First-principles data

Formula; System; Functional; Remark; ⁶⁷Zn isotropic hyperfine interaction A_iso [MHz]; ⁶⁷Zn anisotropic hyperfine constant b (A∥ = a + 2b) [MHz]
zinc oxide; vacancy–Cu defect pair (V_O–Cu_Zn), charge +2, spin 1/2, about Cs symmetry, nucleus: Zn with 4 O at 1.96 to 2.02 Å, 3.09 Å from the atom with the most spin, mean of 2 alike; PBEsol on HSE06 geometries; the isotropic part lacks core polarization; -2.42; -0.59